Relaxed structures from a DFT study of interstitial O near the interface of amorphous Al2O3 on amorphous InGaZn4O7

They can include metastable forms and reference structures, such as a clean host or a free molecule. Learned potentials proposed many of the starting structures, and made any amorphous part.

A periodic cell (Al104Ga22In22O311Zn88, charge +1, net moment 1 μB), relaxed in HSE06:
547
Lattice="11 11 0 -11 11 0 0 0 25.5228" pbc="T T T"
Zn 3.568 4.376 0.029
Al -7.387 12.339 0.039
Al 3.633 12.346 0.009
Zn 3.569 15.395 0.036
Zn 0.555 12.322 0.108
Zn 0.555 1.342 0.182
O -2.435 7.774 0.178
O -5.49 14.872 0.152
O 5.516 14.888 0.161
O -2.439 18.758 0.16
Al -0.314 4.592 0.317
Zn 2.275 6.937 0.292
Al -0.304 15.591 0.306
Zn -0.474 7.911 0.414
Zn -5.915 8.644 0.366
Zn 5.11 8.634 0.358
Zn 2.236 17.973 0.363
Zn -0.48 18.909 0.414
Ga -4.356 11.508 0.496
Ga 6.652 11.496 0.49
O -3.994 9.74 0.579
O 7.002 9.724 0.561
In -3.413 16.832 0.638
In -3.421 5.846 0.66
O 3.216 8.817 0.745
O -7.801 8.84 0.773
O 2.995 5.609 1.412
O -4.985 7.227 1.433
O 6.03 7.19 1.418
Zn -2.37 13.307 1.387
Zn 8.628 13.292 1.408
O 2.996 16.612 1.429
O -7.04 12.85 1.697
O 3.988 12.852 1.667
O -0.559 1.555 1.829
O -0.552 12.537 1.77
O -3.221 3.98 2.049
O -3.229 15 2.028
O -0.136 4.487 2.1
O 0.858 7.613 2.086
In -3.256 8.475 2.121
In 7.759 8.457 2.098
O -4.114 12.376 2.1
O 6.88 12.357 2.099
O -0.126 15.48 2.088
O 0.875 18.598 2.09
In -5.285 14.199 2.238
In 5.735 14.196 2.247
Zn 4.464 6.519 2.347
Zn 4.463 17.528 2.372
Zn 1.349 5.72 2.538
O -2.363 6.597 2.558
Zn -8.635 8.895 2.614
Zn 2.387 8.867 2.57
Zn 1.363 16.704 2.58
O -2.275 17.617 2.556
Zn -0.266 10.866 2.703
Zn 10.738 10.903 2.812
O -1.46 9.354 2.944
O -1.463 20.379 2.933
O 1.711 10.666 3.003
Ga 3.086 11.956 3.01
Zn 0.33 2.806 3.144
O -9.307 10.676 3.063
Ga -7.931 11.95 3.061
Zn 0.386 13.787 3.061
O 4.838 4.864 3.297
O 4.887 15.876 3.294
Zn -0.505 7.696 3.531
Zn -0.536 18.68 3.515
In -2.071 4.83 3.628
O -7.198 7.912 3.631
O 3.807 7.899 3.614
O 6.951 9.568 3.629
In -2.043 15.817 3.602
O -4.006 9.645 3.672
O 2.169 2.438 3.789
O 4.408 11.011 3.843
Zn 6.318 11.637 3.844
O 2.205 13.435 3.761
O -6.575 11.004 3.853
Zn -4.656 11.647 3.855
O -5.48 13.512 4.32
O 1.926 5.483 4.428
Zn -5.705 8.954 4.428
Zn 5.279 8.956 4.447
O 5.546 13.539 4.355
O 1.943 16.433 4.46
In 3.375 3.892 4.604
Ga -2.318 10.033 4.612
Ga 8.639 9.99 4.582
O -0.743 14.328 4.595
In 3.454 14.86 4.601
O -0.789 3.423 4.675
O -0.638 11.108 4.713
Zn -5.233 5.718 4.825
Zn 5.703 5.782 4.787
O 10.273 11.144 4.801
O 0.95 8.379 4.861
O 0.905 19.346 4.854
O -1.055 6.339 5.023
Zn 1.143 10.322 5.045
O -1.041 17.238 5.041
Zn 2.627 7.308 5.082
Zn 2.595 18.293 5.071
Zn -9.996 10.291 5.238
O -3.493 16.053 5.157
O -3.417 5.01 5.281
O 7.665 11.397 5.358
O -3.211 11.507 5.428
O -4.636 7.375 5.532
O 6.324 7.38 5.593
In 0.365 4.848 5.738
Zn -6.718 11.45 5.743
Zn 4.251 11.504 5.719
O -2.071 19.574 5.723
O -2.067 8.664 5.818
Zn -1.324 12.555 5.77
In 0.356 15.772 5.76
Ga -2.863 6.872 5.9
Ga -2.894 17.828 5.88
Zn 9.409 12.51 5.951
O 4.598 4.659 6.063
In -4.704 14.257 6.1
O 4.632 15.645 6.073
O -5.843 9.752 6.199
O 5.039 9.753 6.206
O -8.573 11.219 6.218
O 2.397 11.218 6.208
In 6.45 14.225 6.175
In -0.232 7.969 6.584
O -2.563 13.886 6.647
In -0.27 18.893 6.58
O 1.802 3.595 6.657
O 1.766 14.546 6.711
O 3.242 18.742 6.84
O 3.271 7.694 6.857
Zn -4.308 10.792 6.916
Zn 6.605 10.808 6.905
Zn 1.52 1.669 7.014
O -5.558 12.474 7.024
O 5.363 12.469 7.024
O -1.89 14.947 7.015
Zn 1.512 12.621 7.098
O 8.184 13.447 7.142
Zn -5.689 8.123 7.207
Zn 5.35 8.15 7.255
O 0.554 6.171 7.414
Zn 2.807 9.574 7.433
O 0.559 17.139 7.448
O 0.712 20.47 7.441
Zn -8.26 9.582 7.475
O -0.292 1.475 7.598
O 0.796 9.393 7.591
O -0.357 12.449 7.616
O -2.283 6.894 7.725
O -2.273 17.917 7.725
Zn 4.708 5.166 7.946
Zn 4.697 16.134 7.958
O -4.652 15.07 8.072
O 6.262 15.054 8.18
Zn 2.326 17.793 8.235
Zn 2.308 6.801 8.25
O 6.741 9.628 8.43
Zn -1.293 2.862 8.547
Ga 1.988 3.84 8.514
O -5.394 6.775 8.529
O -4.198 9.689 8.483
Ga 2.008 14.838 8.541
O 5.644 6.748 8.552
Zn -6.755 12.17 8.557
Zn 4.243 12.179 8.591
Zn 0.042 21.827 8.635
Zn 0.047 10.779 8.658
Zn -3.677 5.634 8.823
Zn 6.996 13.379 8.802
Zn -1.027 13.839 8.823
Zn -3.62 16.684 8.822
O -7.155 10.299 8.918
O 3.844 10.298 8.932
O -8.428 13.122 8.878
O 2.555 13.11 8.907
Zn -0.741 5.725 8.961
Zn -0.744 16.729 8.981
O 3.151 5.114 9.095
In -2.656 8.5 9.119
In 8.321 8.537 9.143
Zn -4.152 13.63 9.133
O 3.134 16.136 9.116
O -2.198 4.468 9.342
O 0.421 4.021 9.421
O -2.207 15.467 9.449
O 0.453 15.006 9.5
O -1.497 10.117 9.708
O 9.513 10.131 9.688
O 2.358 18.765 9.845
O 2.394 7.701 9.897
O 5.695 12.407 9.936
O -5.39 12.422 9.986
O -2.471 13.044 10.012
Zn -5.284 10.237 10.101
Zn 5.696 10.241 10.097
O 8.563 13.047 10.077
O -9.822 10.961 10.243
O -0.544 7.129 10.276
O 1.177 10.979 10.264
O -0.525 18.108 10.305
O -3.455 7.102 10.413
Zn -5.46 7.283 10.399
Zn 5.548 7.278 10.414
O -3.437 18.107 10.425
In -8.138 9.628 10.702
In 2.847 9.605 10.691
Ga -2.442 11.371 10.799
Ga 8.57 11.376 10.817
In -8.877 12.697 10.965
In 2.155 12.689 11.008
Ga -2.571 3.683 11.11
Ga 1.09 7.265 11.081
Ga 1.119 18.276 11.077
Zn 3.459 5.121 11.23
O 4.767 8.839 11.246
O -6.231 8.851 11.247
Ga -2.573 14.688 11.199
Zn 3.498 16.105 11.247
O 7.195 10.361 11.348
O -4.426 14.831 11.313
Zn 0.405 4.402 11.391
Zn -0.216 9.99 11.421
O -3.845 10.453 11.407
Ga 5.415 13.472 11.4
O 6.611 14.897 11.359
Zn -0.21 20.97 11.405
Ga -5.683 13.43 11.487
O -7.349 14.194 11.514
O 3.712 14.181 11.487
Zn 0.438 15.431 11.477
Zn -2.015 6.975 11.738
O -1.402 4.94 11.847
O -7.532 11.338 11.843
O 3.493 11.306 11.821
Zn -2.002 17.962 11.752
O 4.955 6.133 11.944
O -6.037 6.154 11.95
O -1.382 15.935 11.906
O 1.198 8.823 12.045
O 1.702 5.769 12.063
O -1.188 11.497 12.113
O 1.745 16.791 12.068
O 1.216 19.826 12.054
O 0.712 2.652 12.151
O 9.791 11.422 12.166
O 0.746 13.667 12.183
O -1.59 8.69 12.647
O -1.577 19.656 12.664
Zn -4.518 5.3 12.786
Zn -4.546 16.285 12.79
O -2.537 2.636 12.89
O -2.562 13.627 12.892
Zn -6.256 7.858 12.99
Zn 4.734 7.851 12.986
Zn -3.261 9.601 13.035
Zn 7.757 9.589 13.03
Ga -0.816 1.967 13.124
O 5.638 12.63 13.132
Ga -0.808 12.998 13.148
O -5.403 12.622 13.193
Al 4.129 11.528 13.421
Al -6.926 11.528 13.461
O -2.992 6.254 13.612
O -3.014 17.234 13.619
Zn 0.023 8.589 13.701
Zn 0.038 19.584 13.708
Zn -1.331 5.286 13.799
O 3.01 7.535 13.885
Zn -1.334 16.309 13.855
O 3.024 18.541 13.899
Al 2.002 6.076 14.042
O -4.647 8.345 14.11
O 6.345 8.335 14.102
Ga -3.897 13.41 14.145
Ga 7.121 13.42 14.121
Zn -6.711 14.247 14.144
Zn 4.318 14.252 14.097
Al 2.031 17.077 14.054
Zn 1.544 2.707 14.155
O 2.72 4.434 14.244
O 0.218 6.682 14.23
Zn 1.578 13.673 14.175
O 2.731 15.428 14.241
O 0.239 17.667 14.248
O 4.232 9.985 14.345
O -7.845 12.661 14.327
O 3.2 12.658 14.284
O -4.82 15.061 14.341
O 6.191 15.068 14.343
O 0.184 1.245 14.425
O -0.453 3.743 14.402
O -6.775 9.986 14.362
O 0.197 12.23 14.42
O -0.495 14.713 14.406
O 7.218 10.645 14.611
O -3.784 10.659 14.623
O 1.245 9.628 14.853
O 1.248 20.634 14.858
Al -3.426 7.324 14.98
Al -8.139 8.919 14.971
Al 2.862 8.919 14.955
Al -3.444 18.319 14.98
Al -5.202 9.775 15.267
Al 5.797 9.767 15.257
Al -10.632 11.007 15.571
Al 0.371 10.998 15.573
O -1.948 7.829 15.846
O -3.192 12.893 15.782
O 7.803 12.89 15.772
O -1.969 18.821 15.849
O 4.332 5.689 16.016
O 1.804 6.013 15.987
O -1.284 10.424 15.973
O 9.716 10.416 15.962
Al -2.869 11.185 16.001
Al 8.131 11.182 15.987
O 4.348 16.686 16.017
O 1.838 17.009 16.001
Al -0.24 3.789 16.121
Al 0.172 6.724 16.056
Al -0.241 14.765 16.12
Al -5.113 15.779 16.07
Al 5.9 15.78 16.062
Al 0.206 17.705 16.073
Al 2.937 4.456 16.16
O -4.19 6.383 16.229
O -6.399 14.248 16.182
O 4.591 14.241 16.166
Al 2.971 15.433 16.157
O -4.209 17.378 16.228
O 1.489 3.267 16.274
O 1.494 14.257 16.263
O -0.903 5.429 16.592
O -7.818 8.407 16.61
O 3.184 8.409 16.598
O -5.666 11.168 16.568
O 5.334 11.163 16.558
O -0.89 16.416 16.583
O -4.624 8.907 16.705
O 6.371 8.902 16.699
O -3.605 4.162 16.981
Al -1.27 8.967 16.98
O -3.601 15.162 16.978
Al -1.273 19.958 16.97
O 0.33 8.196 17.076
O 0.908 11.549 17.069
O -10.101 11.552 17.072
Al -6.158 12.784 17.132
Al 4.844 12.781 17.12
O 0.329 19.185 17.076
O -1.155 2.89 17.252
O -1.152 13.876 17.259
Al 3.513 6.499 17.416
Al 3.507 17.491 17.411
Al 1.616 2.007 17.541
Al 1.622 13.005 17.543
Al -3.038 13.543 17.54
Al 7.963 13.54 17.528
Al -2.443 16.363 17.546
Al -2.451 5.366 17.551
O -3.263 11.018 17.74
O 7.739 11.013 17.728
Al -4.583 7.459 17.796
Al 6.42 7.457 17.793
Al 1.921 8.651 17.836
Al 1.917 19.645 17.848
O 3.06 4.737 17.939
O -7.716 12.536 17.949
O 3.288 12.534 17.946
O 3.07 15.724 17.938
Al -4.916 10.248 17.986
Al 6.086 10.245 17.977
O -4.828 13.344 18.218
O 6.17 13.341 18.21
O -5.98 6.561 18.438
O 5.024 6.56 18.439
O -3.222 6.601 18.566
O 2.418 7.198 18.63
O -3.217 17.597 18.559
O 2.415 18.187 18.632
O -1.52 9.435 18.676
O -1.517 20.433 18.666
O -8.785 10.037 18.841
O 2.215 10.037 18.84
O 1.092 2.946 18.935
O 1.093 13.946 18.932
Al -0.806 3.079 19.106
O -1.834 4.581 19.105
O -5.02 8.822 19.079
O 5.986 8.819 19.074
O -2.212 12.904 19.101
O 8.79 12.901 19.088
Al -0.801 14.074 19.111
O -1.829 15.578 19.099
Al -2.06 11.143 19.247
Al 8.943 11.141 19.235
O -5.912 11.136 19.327
O 5.09 11.131 19.32
Al -7.673 11.338 19.253
Al 3.331 11.337 19.25
Al 2.506 4.188 19.491
Al 2.513 15.188 19.494
Al -5.26 14.103 19.729
Al 5.741 14.103 19.721
O -4.55 4.696 20.055
O 1.135 5.296 20.073
Al -5.809 5.936 20.08
Al 5.189 5.933 20.081
Al -0.996 8.51 20.069
O -7.056 14.112 20.108
O 3.946 14.111 20.108
O -4.549 15.697 20.056
O 1.14 16.294 20.075
Al -2.82 16.631 20.148
O 0.731 19.413 20.143
Al -0.995 19.51 20.061
Al -2.824 5.633 20.153
O 0.73 8.414 20.151
Al 2.026 6.958 20.333
O -0.326 11.254 20.264
O 10.674 11.253 20.262
Al 2.03 17.957 20.338
Al -9.821 10.147 20.422
Al 1.18 10.147 20.421
O -1.675 7.006 20.468
O -1.671 18.004 20.459
O 3.57 5.578 20.639
Al -5.955 8.643 20.571
Al 5.047 8.644 20.564
O -3.246 10.809 20.561
O 7.759 10.809 20.552
O 3.573 16.579 20.64
O -8.554 11.421 20.788
O 2.448 11.421 20.787
O -0.473 3.03 20.945
Al -4.896 11.346 20.864
Al 6.109 11.347 20.853
O -0.467 14.027 20.948
O -7.683 8.334 20.976
O 3.318 8.332 20.97
O 5.905 13.069 21.144
O -5.141 7.159 21.191
O 5.855 7.158 21.188
O -5.097 13.07 21.15
Al 0.566 4.361 21.421
Al 0.573 15.359 21.422
O -1.479 9.194 21.649
O -1.479 20.19 21.642
Al -0.254 1.428 21.664
O -5.702 9.987 21.661
O 5.302 9.989 21.651
Al -0.253 12.425 21.67
Al -6.744 13.63 21.846
Al 4.263 13.634 21.846
O 2.182 3.764 22.045
O -2.636 5.557 22.024
O 2.19 14.761 22.04
O -2.625 16.55 22.014
O 1.836 6.638 22.134
O 1.841 17.642 22.137
Al -1.979 7.304 22.189
Al -2.595 10.489 22.228
Al 8.411 10.493 22.219
Al -1.969 18.297 22.182
O -10.05 10.075 22.355
O 0.949 10.08 22.358
Al 3.281 5.334 22.504
O -1.764 12.129 22.524
O 9.238 12.13 22.521
Al 3.289 16.337 22.506
Al -8.651 11.319 22.577
Al 2.354 11.32 22.576
Al -8.017 8.069 22.745
Al 2.982 8.068 22.733
O -7.042 12.149 22.77
O 3.96 12.152 22.772
O -6.291 15.078 22.818
O 4.718 15.082 22.819
O 1.068 1.616 22.928
O 1.069 12.614 22.938
O -0.22 4.825 22.955
O -3.368 7.941 23.013
O 7.637 7.924 23.004
O -4.163 11.325 22.99
O 6.843 11.325 22.985
O -0.211 15.821 22.954
Al -5.022 7.221 23.084
Al 5.977 7.214 23.075
O -6.783 6.828 23.16
O 4.211 6.825 23.16
Al -2.05 4.593 23.337
O -0.569 7.499 23.27
Al -2.04 15.585 23.325
O -0.56 18.495 23.262
Al -0.384 9.314 23.363
Al -5.933 10.568 23.382
Al 5.076 10.564 23.372
O -3.443 14.384 23.39
O 7.558 14.384 23.4
Al -0.383 20.309 23.36
O -7.742 9.849 23.483
O 3.265 9.844 23.47
Al -3.104 12.664 23.535
Al 7.901 12.663 23.54
Al 0.808 6.359 23.635
Al 0.825 17.363 23.644
Al 1.641 3.261 23.764
Al 1.653 14.274 23.761
O 8.964 9.946 23.885
O -2.035 9.952 23.894
Al -4.958 15.215 23.993
Al 6.045 15.223 24.002
O 2.28 5.094 24.086
O -5.242 8.874 24.091
O 5.762 8.865 24.074
O 2.282 16.093 24.082
O -4.463 5.885 24.221
O 1.929 7.878 24.194
O -4.468 16.876 24.211
O 1.944 18.869 24.214
Al 7.702 8.888 24.537
Al -3.299 8.897 24.555
O -8.001 13.726 24.766
O 3.013 13.74 24.76
Al -8.882 9.569 24.997
Al 2.128 9.568 24.984
O 0.38 3.166 25.081
O -1.926 4.761 25.115
O 0.304 9.552 25.075
O -5.954 11.413 25.08
O 5.06 11.406 25.066
O 0.392 14.167 25.074
O -1.919 15.745 25.105
O 0.297 20.535 25.07
O -2.991 12.481 25.258
O 8.021 12.473 25.263
O 0.351 6.158 25.409
O 0.348 17.16 25.408
O -8.831 11.314 25.506
O 2.193 11.313 25.485
